{"compound": "La3PdSn3Ge2", "space_group": "P31m, #157", "system": "point defect Pd_Ge[0], 27-atom cell, from the pure elements", "method": "r²SCAN+D3(BJ)-ATM", "defect formation energy [eV]": -0.76}
{"compound": "CsLaCdTe3", "space_group": "Cmcm, #63", "system": "point defect La_Cd[0], 36-atom cell, from the pure elements", "method": "r²SCAN+rVV10", "remark": "doubtful: it includes the strain energy of another functional's geometry", "defect formation energy [eV]": -0.70}
{"compound": "Ru2Rh3CoAl6", "space_group": "I4/mmm, #139", "system": "point defect V_Rh[0] (14-fold site), 24-atom cell, from the pure elements", "method": "r2SCAN meta-GGA", "remark": "doubtful", "defect formation energy [eV]": 2.75}
{"compound": "Ti2V2W3", "space_group": "R-3m", "system": "neutral V-on-W antisite (8-fold site), 28-atom cell, from the pure elements", "method": "GGA-PBEsol", "defect formation energy [eV]": 0.26}
{"compound": "K2Li2SeTe", "space_group": "P4mm, #99", "system": "point defect Te_Se[0], 48-atom cell, from the pure elements", "method": "PET-OMat-S+D3(BJ) (machine-learned potential)", "defect formation energy [eV]": 0.45}
{"compound": "TiMnO4", "space_group": "P2_1/c, #14", "system": "point defect V_Ti[0], 36-atom cell, from the pure elements", "method": "HSE06 hybrid DFT", "remark": "doubtful: it includes the strain energy of another functional's geometry", "defect formation energy [eV]": 16.97}
{"compound": "SrCu12", "space_group": "C2/m, #12", "system": "point defect V_Cu[0] (12-fold site), 26-atom cell, Cu-rich", "method": "r2SCAN meta-GGA", "defect formation energy [eV]": 0.89}
{"compound": "TiCoAl4", "space_group": "Amm2", "system": "neutral Co vacancy, 36-atom cell, from the pure elements", "method": "vdW-DF2", "remark": "doubtful: it includes the strain energy of another functional's geometry", "defect formation energy [eV]": 1.23}
{"compound": "Mo2Ge3", "space_group": "C2/m", "system": "neutral Ge interstitial, 30-atom cell, Mo-rich", "method": "r2SCAN meta-GGA", "defect formation energy [eV]": 0.48}
{"compound": "Ca3As2P", "space_group": "P-62m, #189", "system": "point defect V_P[0], 36-atom cell, from the pure elements", "method": "HSE06 hybrid DFT", "remark": "doubtful: it includes the strain energy of another functional's geometry", "defect formation energy [eV]": 2.27}
{"compound": "Ir3Rh", "space_group": "P4/mmm", "system": "neutral Ir-on-Rh antisite, 32-atom cell, Ir-rich", "method": "GGA-PBEsol", "defect formation energy [eV]": -0.03}
{"compound": "Zr5AlC2", "space_group": "P-6m2", "system": "neutral Al vacancy, 32-atom cell, from the pure elements", "method": "DFT-LDA", "remark": "doubtful: it includes the strain energy of another functional's geometry", "defect formation energy [eV]": 2.68}
{"compound": "NiAgCu2Al6", "space_group": "Cm, #8", "system": "point defect Ag_Al[0] (site 3 of 6), 30-atom cell, from the pure elements", "method": "r²SCAN+rVV10", "defect formation energy [eV]": 0.24}
{"compound": "Cd8S7Se", "space_group": "Pmm2, #25", "system": "point defect S_Cd[0] (site 5 of 6), 32-atom cell, from the pure elements", "method": "r²SCAN+D3(BJ)-ATM", "defect formation energy [eV]": 3.40}
{"compound": "Ti8Sn", "space_group": "I4/mmm, #139", "system": "point defect V_Ti[0] (next to 1 Sn and 11 Ti), 27-atom cell, Sn-rich", "method": "r²SCAN+SOC", "remark": "doubtful: it includes the strain energy of another functional's geometry", "defect formation energy [eV]": 2.45}
{"compound": "Ba2Rh", "space_group": "P-3m1, #164", "system": "point defect V_Rh[0], 27-atom cell, Ba-rich", "method": "PET-OMat-S (machine-learned potential)", "defect formation energy [eV]": -0.73}
{"compound": "CdZnO2", "space_group": "R3m, #160", "system": "point defect V_Zn[0] (site 2 of 2), 32-atom cell, from the pure elements", "method": "GGA-PBEsol", "defect formation energy [eV]": 5.31}
{"compound": "Pb4S3Se", "space_group": "P2/m", "system": "neutral S vacancy (site 1 of 3), 32-atom cell, from the pure elements", "method": "r²SCAN+rVV10", "defect formation energy [eV]": 2.59}
{"compound": "Hf2TaNbC4", "space_group": "R-3m", "system": "neutral Ta vacancy, 32-atom cell, from the pure elements", "method": "MACE-MPA-0 (machine-learned potential)", "defect formation energy [eV]": 6.22}
{"compound": "Y2HfP3", "space_group": "I4/mmm", "system": "neutral Y vacancy, 30-atom cell, from the pure elements", "method": "HSE06 hybrid DFT", "remark": "doubtful: it includes the strain energy of another functional's geometry", "defect formation energy [eV]": 5.07}
{"compound": "Sr5Bi3O", "space_group": "Fmmm, #69", "system": "point defect V_Sr[0] (site 3 of 3), 36-atom cell, from the pure elements", "method": "HSE06 hybrid DFT", "remark": "doubtful: it includes the strain energy of another functional's geometry", "defect formation energy [eV]": 2.80}
{"compound": "Ti3SiO8", "space_group": "Cm, #8", "system": "point defect V_O[0] (site 5 of 8), 36-atom cell, from the pure elements", "method": "r2SCAN meta-GGA", "defect formation energy [eV]": 5.50}
{"compound": "Sr2In2Bi2As", "space_group": "C2/m, #12", "system": "point defect V_As[0], 28-atom cell, from the pure elements", "method": "GGA-PBEsol", "defect formation energy [eV]": 1.52}
{"compound": "Hf3TaS4Se4", "space_group": "Cm", "system": "neutral Se vacancy (site 4 of 4), 24-atom cell, from the pure elements", "method": "SCAN+rVV10", "remark": "doubtful: it includes the strain energy of another functional's geometry", "defect formation energy [eV]": 3.89}
{"compound": "CaLa2Zn3", "space_group": "P4/mmm, #123", "system": "point defect V_Zn[0] (next to 8 La), 24-atom cell, from the pure elements", "method": "HSE06 hybrid DFT", "remark": "doubtful: it includes the strain energy of another functional's geometry", "defect formation energy [eV]": 1.10}
{"compound": "Ba4GaO", "space_group": "Pmn2_1, #31", "system": "point defect V_O[0], 24-atom cell, from the pure elements", "method": "r2SCAN meta-GGA", "defect formation energy [eV]": 5.42}
{"compound": "LaGaAl3", "space_group": "I4mm", "system": "neutral Al vacancy (4-fold site), 45-atom cell, from the pure elements", "method": "PET-OMat-S (machine-learned potential)", "defect formation energy [eV]": 0.73}
{"compound": "LaCu2Zn2", "space_group": "I4/mmm, #139", "system": "point defect Zn_La[0], 25-atom cell, from the pure elements", "method": "HSE06 hybrid DFT", "remark": "doubtful: it includes the strain energy of another functional's geometry", "defect formation energy [eV]": 2.07}
{"compound": "MoVS3Se", "space_group": "Pmm2, #25", "system": "point defect Se_S[0] (site 3 of 3), 24-atom cell, from the pure elements", "method": "rVV10", "defect formation energy [eV]": 0.58}
{"compound": "TiAl3N4", "space_group": "I4/mmm, #139", "system": "point defect Al_Ti[0], 40-atom cell, from the pure elements", "method": "TPSS", "remark": "doubtful: it includes the strain energy of another functional's geometry", "defect formation energy [eV]": -0.25}
{"compound": "WSnS4", "space_group": "P-3m1", "system": "neutral Sn vacancy, 48-atom cell, from the pure elements", "method": "r²SCAN+D3(BJ)", "defect formation energy [eV]": 3.73}
{"compound": "Zr5Ti3N4", "space_group": "Pmm2, #25", "system": "point defect H_i[0], 36-atom cell, from the pure elements", "method": "HSE06 hybrid DFT", "remark": "doubtful: it includes the strain energy of another functional's geometry", "defect formation energy [eV]": -0.59}